First-principles data

Crystal & Symmetry & System & Method & Result \\
\hline
dimagnesium iron hexahydride & Fm$\bar{3}$m, No. 225 & +4.5% [110]/[001] shear strain & GW (G0W0 from PBE) & theoretical bandgap energy 2.95 eV \\
FePtNi4 & C2/m & +5.4% shear strain between [001] and [010] & PBEsol & D(E) averaged from about 0.2 eV below to about 0.2 eV above E$_F$ 0.851 states/eV per atom; spin polarisation in the vicinity of the Fermi level -55.41 %; maximum atom-resolved spin moment 2.816 μ_B; E$_{strained}$ − E$_{unstrained}$ 15.06 meV atom⁻¹; stress in shear 7.817 GPa \\
Fe$_4$InGaN$_2$ & P$\bar{6}$m2, No. 187 & - & r²SCAN & magnetic moment per atom 0.65 μB per atom \\
BiInSb$_2$Te$_6$ & C2, No. 5 & C2 atomic arrangement with 54% mixed pairs & TM & D(E) averaged from about 0.4 eV below to about 0.4 eV above E$_F$ 0.446 states/eV per atom \\